DFT results

| compound | symmetry | system | functional | lowest optical phonon at the zone centre (negative if imaginary) [cm⁻¹] |
|---|---|---|---|---|
| AgAlS2 | P3m1 | -1% biaxial strain in the (10-10) plane | HSE06 | 36.19 |